Simulation summary

harmonic transition-state theory on rev-vdW-DF2 predicts that the elementary step Si$_{3}$H$_{8}$* → SiH$_{3}$SiH$_{2}$SiH$_{2}$* + H* on RuSi(110) (CsCl structure, Ru/Si termination) precovered with 14.4 Si nm⁻² (0.97 nm² cell) (remark: this method missed its lab check on clean surfaces' barriers; the surface itself rearranges) has a log10(k$_{rev}$/s⁻¹) at 300 °C, per site at unit coverages of 3.5.
optB86b-vdW on r2SCAN geometries gives a Cr$_{Al}$ center in TiAl$_{3}$ (I4/mmm) (the lowest of the inequivalent sites) (remark: not checked against measurements) a defect formation energy of dissolved Cr, chemical potentials fixed by bulk Cr and bulk Al of 1.55 eV.
r2SCAN+rVV10//rev-vdW-DF2 gives the reaction HCOOH* → HCO* + OH* on Ru(10$\bar{1}$5) precovered with 1.8 acac per nm² (1.69 nm² cell, acac: acetylacetonate) (remark: not checked against measurements) a reaction energy E$_{rxn}$, non-interacting separate adsorbates of -0.97 eV.
r2SCAN gives an O atom (bonded to 1 In and 2 Ga; 3.91 Å from the defect) at interstitial H (charge +1; as a hydroxyl; nearest metals Ga at 2.3 Å, Ga at 2.6 Å, Ga at 2.8 Å, Ga at 2.8 Å and Ga at 2.8 Å) in amorphous In-Ga-O with In:Ga = 1:5 (remark: such values missed their lab check; a learned potential made the glass) an electric quadrupole coupling constant C_Q of the O-17 nucleus of 6.85 MHz and a η (EFG) of 0.54.